r2SCAN+rVV10 with HSE06 band edges predicts that monolayer MoSe2 on Zr(0001) (remark: this method failed a lab check: a barrier's change between two contacts, against spectra) has a Schottky barrier height for electrons of 0.684 eV and a Schottky barrier height for holes of 1.121 eV.

r2SCAN+rVV10 with HSE06 band edges gives a hexagonal YSi$_{2}$(11$\bar{2}$0) contact on tetragonal SrMoO$_{4}$(112) (remark: this method failed a lab check: a barrier's change between two metals on one substrate) a Schottky barrier height for electrons of 0.40 eV and a Schottky barrier height for holes of 4.78 eV.

r2SCAN+rVV10 with HSE06 band edges predicts that a cubic Cu(100) contact on cubic Y$_{2}$O$_{3}$(110) (remark: this method failed a lab check: a barrier's change between two metals on one substrate) has a Schottky barrier height for electrons of 2.12 eV and a Schottky barrier height for holes of 3.56 eV.

r2SCAN+rVV10 with HSE06 band edges gives a hexagonal YSi$_{2}$(10$\bar{1}$0) contact on cubic ScF$_{3}$(100) (remark: this method failed a lab check: a barrier's change between two metals on one substrate) a Schottky barrier height for electrons of 2.33 eV and a Schottky barrier height for holes of 6.47 eV.

r2SCAN with hybrid band edges gives the a-Zn$_{0.7}$Zr$_{0.3}$O$_{0.79}$N$_{0.34}$/GaN interface (remark: a learned potential made the glass; this method failed a lab check: barrier for electrons) a conduction-band offset ΔE$_{c}$ (Zn$_{0.7}$Zr$_{0.3}$O$_{0.79}$N$_{0.34}$ minus GaN) of -0.033 eV.

r2SCAN+rVV10 with HSE06 band edges predicts that a cubic V$_{3}$Sn(111) contact on rhombohedral RbTmO$_{2}$(0001) (remark: this method failed a lab check: a barrier's change between two metals on one substrate; 4f levels left out) has a Schottky barrier height for electrons of 4.33 eV and a Schottky barrier height for holes of 0.78 eV.

r2SCAN with HSE06 band edges gives BaGe on c-BN(001) (remark: this method failed its lab check) a Schottky barrier height for electrons of 2.72 eV and a Schottky barrier height for holes of 3.06 eV.

r2SCAN+rVV10 with HSE06 band edges predicts that a tetragonal PdHg(101) contact on tetragonal AgYTe$_{2}$(100) (remark: this method failed a lab check: a barrier's change between two metals on one substrate) has a Schottky barrier height for electrons of 0.96 eV and a Schottky barrier height for holes of 0.47 eV.

r2SCAN+rVV10 with HSE06 band edges predicts that Pm-3n Mo3Ga(110) on R-3c RhF3(10-14) (remark: this method failed a lab check: a barrier's change between two metals on one substrate) has a Schottky barrier height for electrons of 1.44 eV and a Schottky barrier height for holes of 1.76 eV.

r2SCAN with HSE06 band edges predicts that VP4 on InAs(110) (remark: this method failed its lab check) has a Schottky barrier height for electrons of -0.51 eV and a Schottky barrier height for holes of 0.76 eV.

r2SCAN with HSE06 band edges predicts that NbSi2 on H-terminated diamond(111) (remark: this method failed its lab check) has a Schottky barrier height for electrons of 4.67 eV and a Schottky barrier height for holes of 0.62 eV.

r2SCAN with HSE06 band edges predicts that a Zn contact on AlGaN$_{2}$(10$\bar{1}$0) (remark: this method failed its lab check) has a Schottky barrier height for electrons of 1.99 eV and a Schottky barrier height for holes of 2.20 eV.